When a neutral Ga$_\text{Co}$ center in GaCoRuSi (F$\bar{4}$3m) (32-atom supercell) is calculated with r2SCAN meta-GGA, the avg. 1NN radial relaxation around the defect (+ outward, − inward) is 0.081 Å and the maximum atomic displacement in the host lattice is 0.093 Å.
When a neutral As vacancy (next to 3 Ga and 1 In) in In3Ga3As2Sb4 (Cm) (36-atom cell) is calculated with r2SCAN meta-GGA, the avg. 1NN radial relaxation around the defect (+ outward, − inward) is -0.282 Å and the maximum atomic displacement in the host lattice is 1.761 Å.
When a neutral Ti vacancy in TiCuAl (P-6m2) (36-atom cell) is calculated with r2SCAN meta-GGA, the avg. 1NN radial relaxation around the defect (+ outward, − inward) is 0.026 Å and the maximum atomic displacement in the host lattice is 0.274 Å.
When a neutral V$_\text{Ag}$ center in Al$_4$Cu$_2$Ag (R$\bar{3}$m) (28-atom supercell) is calculated with r2SCAN meta-GGA, the avg. 1NN radial relaxation around the defect (+ outward, − inward) is -0.022 Å and the maximum atomic displacement in the host lattice is 0.047 Å.
We ran r2SCAN meta-GGA on a neutral Vac$_\text{Ta}$ center in V$_3$WTa$_2$C$_6$ (C2/m) (24-atom supercell) and found that its avg. 1NN radial relaxation around the defect (+ outward, − inward) is 0.008 Å and its maximum atomic displacement in the host lattice is 0.173 Å.
We ran HSE06 hybrid DFT on a neutral V$_\text{S}$ center (6-fold site) in Sr$_4$GeS$_5$ (I4) (40-atom supercell) and found that its avg. 1NN radial relaxation around the defect (+ outward, − inward) is -0.037 Å and its maximum atomic displacement in the host lattice is 0.511 Å.
We ran r2SCAN meta-GGA on a neutral Mg$_\text{Ni}$ center in NiMgCaGe$_2$ (I$\bar{4}$m2) (25-atom supercell) and found that its avg. 1NN radial relaxation around the defect (+ outward, − inward) is 0.146 Å and its maximum atomic displacement in the host lattice is 0.159 Å.
When a neutral Be vacancy (site 2 of 2) in Be2ZnTe3 (Cc) (36-atom cell) is calculated with r2SCAN meta-GGA, the avg. 1NN radial relaxation around the defect (+ outward, − inward) is -0.001 Å and the maximum atomic displacement in the host lattice is 0.059 Å.
We ran r2SCAN meta-GGA on a neutral V$_\text{Mo}$ center (site 3 of 4) in Mo$_7$Ta (P4/mmm) (32-atom supercell) and found that its avg. 1NN radial relaxation around the defect (+ outward, − inward) is -0.019 Å and its maximum atomic displacement in the host lattice is 0.037 Å.
We ran r2SCAN meta-GGA on a neutral O vacancy (next to 1 Si) in Cd4GeSiO8 (P2/m) (28-atom cell) and found that its avg. 1NN radial relaxation around the defect (+ outward, − inward) is 0.227 Å and its maximum atomic displacement in the host lattice is 0.227 Å.
We ran r2SCAN meta-GGA on a neutral V$_\text{Rh}$ center in Bi$_2$RhY (P4/nmm) (32-atom supercell) and found that its avg. 1NN radial relaxation around the defect (+ outward, − inward) is -0.015 Å and its maximum atomic displacement in the host lattice is 0.216 Å.
We ran r2SCAN meta-GGA on a neutral V$_\text{B}$ center in YBaB$_{12}$ (Fm$\bar{3}$m) (56-atom supercell) and found that its avg. 1NN radial relaxation around the defect (+ outward, − inward) is 0.019 Å and its maximum atomic displacement in the host lattice is 0.343 Å.
We ran r2SCAN meta-GGA on a neutral Mo$_\text{Ti}$ center (12-fold site) in Mo$_2$WTi$_3$B$_4$ (Amm2) (30-atom supercell) and found that its avg. 1NN radial relaxation around the defect (+ outward, − inward) is -0.003 Å and its maximum atomic displacement in the host lattice is 0.016 Å.
When a neutral V$_\text{C}$ center (next to 6 Hf) in Zr$_2$Hf$_3$C$_4$N (R$\bar{3}$m) (30-atom supercell) is calculated with r2SCAN meta-GGA, the avg. 1NN radial relaxation around the defect (+ outward, − inward) is 0.103 Å and the maximum atomic displacement in the host lattice is 0.108 Å.
We ran r2SCAN meta-GGA on a neutral Ca$_\text{Sn}$ center in SnInPd$_4$Ca$_2$ (P$\bar{3}$m1) (32-atom supercell) and found that its avg. 1NN radial relaxation around the defect (+ outward, − inward) is 0.116 Å and its maximum atomic displacement in the host lattice is 0.122 Å.
When a neutral Mn$_\text{Zr}$ center in Mn$_4$NbZr (F$\bar{4}$3m) (24-atom supercell) is calculated with r2SCAN meta-GGA, the avg. 1NN radial relaxation around the defect (+ outward, − inward) is -0.062 Å and the maximum atomic displacement in the host lattice is 0.078 Å.
We ran r2SCAN meta-GGA on a neutral P vacancy (site 3 of 6) in Ga2AlP3 (Cm) (36-atom cell) and found that its avg. 1NN radial relaxation around the defect (+ outward, − inward) is -0.150 Å and its maximum atomic displacement in the host lattice is 0.363 Å.
When a neutral V$_\text{Fe}$ center (site 2 of 6) in GaFe$_{14}$Ge (Cmmm) (32-atom supercell) is calculated with r2SCAN meta-GGA, the avg. 1NN radial relaxation around the defect (+ outward, − inward) is -0.117 Å and the maximum atomic displacement in the host lattice is 0.148 Å.
When a neutral V$_\text{Ge}$ center (9-fold site) in NbTiGe (P$\bar{6}$2m) (27-atom supercell) is calculated with r2SCAN meta-GGA, the avg. 1NN radial relaxation around the defect (+ outward, − inward) is -0.049 Å and the maximum atomic displacement in the host lattice is 0.324 Å.
When a neutral V$_\text{W}$ center (next to 4 S and 2 Se) in W$_3$TaS$_4$Se$_4$ (Imm2) (24-atom supercell) is calculated with r²SCAN+D3(BJ), the avg. 1NN radial relaxation around the defect (+ outward, − inward) is 0.056 Å and the maximum atomic displacement in the host lattice is 0.096 Å.
We ran r²SCAN+D3(BJ) on a neutral V$_\text{Se}$ center (site 2 of 8) in Sn$_4$ZrS$_2$Se$_8$ (P1) (30-atom supercell) and found that its avg. 1NN radial relaxation around the defect (+ outward, − inward) is 0.141 Å and its maximum atomic displacement in the host lattice is 0.493 Å.
We ran HSE06 hybrid DFT on a neutral Ga$_\text{In}$ center in ordered In$_{0.25}$Ga$_{0.75}$P (P$\bar{4}$m2) (32-atom supercell) and found that its avg. 1NN radial relaxation around the defect (+ outward, − inward) is -0.130 Å and its maximum atomic displacement in the host lattice is 0.131 Å.
When a neutral V$_\text{Fe}$ center in Fe$_4$TiMg (F$\bar{4}$3m) (24-atom supercell) is calculated with r2SCAN meta-GGA (remark: doubtful), the avg. 1NN radial relaxation around the defect (+ outward, − inward) is -0.046 Å and the maximum atomic displacement in the host lattice is 0.077 Å.
When a neutral Ge vacancy (site 8 of 13) in SnGe13 (Cm) (42-atom cell) is calculated with DFT (PBEsol), the avg. 1NN radial relaxation around the defect (+ outward, − inward) is -0.414 Å and the maximum atomic displacement in the host lattice is 0.576 Å.
We ran r2SCAN meta-GGA on a neutral V$_\text{Ag}$ center in Al$_2$Ag$_2$Ba (I4/mmm) (25-atom supercell) and found that its avg. 1NN radial relaxation around the defect (+ outward, − inward) is -0.145 Å and its maximum atomic displacement in the host lattice is 0.668 Å.
When a neutral Sr vacancy in SrAl (Cmcm) (32-atom cell) is calculated with r2SCAN meta-GGA, the avg. 1NN radial relaxation around the defect (+ outward, − inward) is -0.008 Å and the maximum atomic displacement in the host lattice is 0.680 Å.
We ran HSE06 hybrid DFT on a neutral V$_\text{Nb}$ center in Nb$_2$SnBaO$_8$ (P$\bar{1}$) (36-atom supercell) and found that its avg. 1NN radial relaxation around the defect (+ outward, − inward) is -0.500 Å and its maximum atomic displacement in the host lattice is 2.028 Å.
We ran r2SCAN meta-GGA on a neutral As$_\text{Cu}$ center (12-fold site) in Cu$_6$CaAs$_2$ (P4/mmm) (36-atom supercell) and found that its avg. 1NN radial relaxation around the defect (+ outward, − inward) is 0.041 Å and its maximum atomic displacement in the host lattice is 0.052 Å.
When a neutral As$_\text{Te}$ center (2-fold site) in As$_2$Te$_5$ (C2/m) (35-atom supercell) is calculated with rVV10, the avg. 1NN radial relaxation around the defect (+ outward, − inward) is -0.173 Å and the maximum atomic displacement in the host lattice is 0.554 Å.
We ran r2SCAN meta-GGA on a neutral Au-on-In antisite in Ti2Pd2Au2InAl (P-4m2) (32-atom cell) and found that its avg. 1NN radial relaxation around the defect (+ outward, − inward) is -0.016 Å and its maximum atomic displacement in the host lattice is 0.089 Å.
When a neutral Vac$_\text{Pd}$ center in PdPt$_2$V (P4/mmm) (32-atom supercell) is calculated with r2SCAN meta-GGA, the avg. 1NN radial relaxation around the defect (+ outward, − inward) is -0.075 Å and the maximum atomic displacement in the host lattice is 0.080 Å.
We ran HSE06 hybrid DFT on a neutral O vacancy (site 4 of 6) in LiH3Se2O6 (Pc) (48-atom cell) and found that its avg. 1NN radial relaxation around the defect (+ outward, − inward) is -0.640 Å and its maximum atomic displacement in the host lattice is 0.853 Å.